Simulation summary

formula, symmetry, functional, result
Lu₂Br₃, C2/m, r²SCAN+rVV10 shifted to the HSE06 gap, calculated onset–gap separation (E_onset − E_gap) 0.35 eV; direct absorption edge (α = 10 μm⁻¹) 1.95 eV; direct-transition absorption coefficient α(589 nm) 17 per μm; ideal PCE at 0.5 μm absorber thickness (direct transitions only) 22.4 %
Cu(O2)(SeO3), P21/c, r2SCAN, avg. Bader charge (Cu) 1.24 e; avg. Bader charge (Se) 2.07 e; avg. Bader charge (O) -0.66 e
Pb₂TmPaS₆, R3, r²SCAN+rVV10, electron mass parallel to the c-axis 38 m₀
RaReO4, I41/a, r2SCAN, hull distance 0.0 meV/atom; atomization energy per atom 5.70 eV atom⁻¹; density 7.28 g/cm3; ΔE_f with SOC -2.289 eV atom⁻¹